{"compound": "Zr5TaSi4", "space_group": "P4/m", "method": "DFT (PBEsol)", "B0 [GPa]": 154}